DFT results

[PBE] HfSn3Se3S5, free-standing 2D crystal (remark: doubtful: it includes the strain energy of another functional's geometry): ΔE_mix vs. isostructural 2D HfSn3Se8 and 2D HfSn3S8 = 8.010 meV atom⁻¹
[PBEsol] Ge3Si3P4As2, free-standing 2D crystal (remark: doubtful): E_vac − E_CBM = 3.98 eV
[SevenNet-0 (machine-learned potential)] ordered Ga0.5Al0.5As0.5P0.5 in I212121: highest zone-center phonon frequency of the computed cell = 386.0 1/cm, energy relative to the composition-weighted average of GaAlP2 and GaAlAs2 in their P-4m2 forms = -4.642 meV atom⁻¹
[rSCAN] Cu3TaSeS3 in R3m: directionally averaged hole effective mass (harmonic mean) = 0.795 m0
[r2SCAN] MnP-type FeP in Pnma, (100) surface, 5.1 Å film (remark: not the ground state): electronic density of states near the Fermi level (within about 0.2 eV) = 0.757 states/eV per atom, spin polarization P close to the Fermi level = -61.36 %, largest single-site spin moment (m_max) = 1.784 Bohr magnetons
[PBE+D3(BJ)] Sb2SeTe2 in R3m, free-standing 2D crystal, 1-layer: cleavage energy Ecl = 0.48 J/m2
[AM05] ordered Ga0.2Al0.8Sb in Imm2, (100) surface plane, 8.7 Å thick layer: theoretical energy band gap = 0.80 eV [experiment: Ga0.2Al0.8Sb (alloy, F-43m): band gap 1.49 eV (300 K, cast ingot, p-type 8.6e17 to 2.8e18 cm-3, optical)]
[r2SCAN] NiAs-type SnCu, (10-10) surface plane, 14.3 Å thick layer: work function Φ = 4.44 eV
[PBE] argutite (GeO2), (100) surface plane, 6.7 Å thick layer: mean distance to the closest neighbouring atom = 1.866 angstrom, z_max − z_min of the slab's atomic positions = 6.432 angstrom, minimum interatomic distance = 1.838 angstrom
[RPBE] BiRuO3 in R3c, Hf dopant on a Bi site (HfBi), substitution level 1/6 (remark: doubtful): electronic density of states near the Fermi level (within about 0.4 eV) = 0.559 states/eV per atom
[PBEsol] Ni2GaSb in Pmn21, (100) surface plane, 7.3 Å thick layer: work function Φ = 4.59 eV
[r2SCAN] Ge in P63/mmc (remark: doubtful): electronic density of states near the Fermi level (within about 0.4 eV) = 0.440 states/eV per atom
[WC] Pd2AuInSn in P3m1, Fe dopant on a Pd site (FePd) (next to 3 Au, 2 In, 3 Pd and 3 Sn), substitution level 1/12: electronic density of states near the Fermi level (within about 0.4 eV) = 0.470 states/eV per atom, spin polarization P close to the Fermi level = -12.75 %, largest single-site spin moment (m_max) = 2.378 Bohr magnetons
[PBE] MnS in I-4m2, neutral Mn vacancy, under +2% of biaxial strain in the (001) plane, 32-atom cell (remark: doubtful: the moment doesn't fit the electron count, so bands are partly filled on this k-mesh): net magnetic moment of the simulation cell (spin only) = 3.407 Bohr magnetons, largest single-site spin moment (m_max) = 4.031 Bohr magnetons
[PET-OMAD-S (machine-learned potential)] VWGe2Si2 in P4/mmm (remark: without LO-TO splitting): ω_max(Γ) = 403 1/cm
[PBE] Ti2VPt in Fm-3m: electronic density of states near the Fermi level (within about 0.4 eV) = 0.911 states/eV per atom, spin polarization P close to the Fermi level = -38.75 %, largest single-site spin moment (m_max) = 0.899 Bohr magnetons
[PBE] ordered Mg0.5Cd0.5S in P3m1, As dopant on a S site (AsS) (next to 3 Cd and 1 Mg), substitution level 1/18: net magnetic moment of the simulation cell (spin only) = 1 Bohr magnetons, largest single-site spin moment (m_max) = 0.263 Bohr magnetons
[PBEsol] ordered InAl0.5Ga0.5O3 in Cm, neutral missing O atom (VO) (site 4 of 6), 30-atom host supercell: maximum change in position of a host atom = 0.303 angstrom
[PBEsol+D3(BJ)] CdCl2 in R-3m (remark: doubtful: it includes the strain energy of another functional's geometry): ΔEf = -1.18 eV per atom [experiment: formation enthalpy -391.5 kJ/mol (C19, 298.15 K)]
[PBE+D3(BJ)] La4BiSb in I4mm, neutral missing Bi atom (VBi), 30-atom host supercell: electronic density of states near the Fermi level (within about 0.4 eV) = 1.204 states/eV per atom
[PBEsol] CoFe in Pm-3m, neutral Co antisite on the Fe site (CoFe), 32-atom host supercell: electronic density of states near the Fermi level (within about 0.4 eV) = 0.793 states/eV per atom, spin polarization P close to the Fermi level = -59.14 %, net magnetic moment of the simulation cell (spin only) = 69.98 Bohr magnetons, largest single-site spin moment (m_max) = 2.711 Bohr magnetons
[r2SCAN] ordered PdSi0.5Ge0.5 in Pmc21: ΔEf = -0.46 eV per atom
[PBE] WNbSi4 in C2/m, neutral W antisite on the Nb site (WNb), 36-atom host supercell: mean radial shift ⟨Δr⟩ of the defect's first neighbours (negative if inward) = -0.014 angstrom, maximum change in position of a host atom = 0.018 angstrom
[LDA] diamond cubic Si, (001) surface plane, 14.9 Å layer with hydrogen surface passivation: E_vac − E_CBM = 4.15 eV